C4H6AuF6N2P in Pa-3, #205 was studied in r2SCAN+D3(BJ) (remark: doubtful), where its hole effective mass mh* harmonically averaged over directions equals 4.562 m0.

BaAg2SiO3Se in Cmm2, #35 (-1% biaxial strain in the (100) plane) was studied in GGA-PBEsol (remark: doubtful), where its hole effective mass mh* harmonically averaged over directions equals 1.334 m0.

C30H12O4 in P-1, #2 (at 6 GPa) was studied in r2SCAN+D3(BJ), where its hole effective mass mh* harmonically averaged over directions equals 1.017 m0.

Within r²SCAN, PbHgSe2 in I-42d is found to have a hole effective mass mh* harmonically averaged over directions of 0.930 m0.

Ba2CdH6 in I4/mmm, #139 was studied in GGA-PBEsol, where its hole effective mass mh* harmonically averaged over directions equals 0.239 m0.

Ba3SrNi4O8 in Imm2 (+1% uniaxial strain along [001]) was studied in r²SCAN (remark: doubtful), where its hole effective mass mh* harmonically averaged over directions equals 1.286 m0.

TiSn2S5Se in Cm, #8 was studied in HSE06+D3 (remark: doubtful), where its hole effective mass mh* harmonically averaged over directions equals 0.420 m0.

Sc2AlGaN4 in Pm was studied in SCAN+rVV10 (remark: doubtful), where its hole effective mass mh* harmonically averaged over directions equals 1.222 m0.

TaNbI6Br2 in C2, #5 (-0.75% uniaxial strain along [010]) was studied in HSE06+D3 (remark: doubtful), where its hole effective mass mh* harmonically averaged over directions equals 0.697 m0.

Within r2SCAN+rVV10, pentaerythritol (C5H12O4) is found to have a hole effective mass mh* harmonically averaged over directions of 2.888 m0.

Within r²SCAN, SnPbMg2Se2Te2 in P3m1 (-3% biaxial strain in the (0001) plane, other dimensions held) is found to have a hole effective mass mh* harmonically averaged over directions of 0.505 m0, a median optical transition energy E_med of 4.112 eV, an E_strain of 15.79 meV per atom and an average in-plane stress (σxx + σyy)/2 (tensile > 0) of -2.739 GPa.

Within GGA-PBEsol, RbTe in Pbam, #55 (+0.8% uniaxial strain along [100]) is found to have a hole effective mass mh* harmonically averaged over directions of 0.553 m0, an E_strain of 0.122 meV per atom and a uniaxial normal stress (compression negative) of 0.142 GPa.